Simulation summary

| Compound | Space group | measured | Functional | Result |
|---|---|---|---|---|
| TaLi3Se4 | P-43m | - | r2SCAN+rVV10 | average volume per atom 29.6 Å³/atom |
| AgBr | F-43m | AgBr (Fm-3m): density 6.47 g/cm³ (single crystal, 293 K), cohesive energy 496.8 kJ/mol (enthalpy of atomisation at 298.15 K) | r²SCAN | crystal density 5.12 g/cm3; E_compound − E_competing phases 32 meV/atom; cohesive energy (E_coh) 2.52 eV per atom |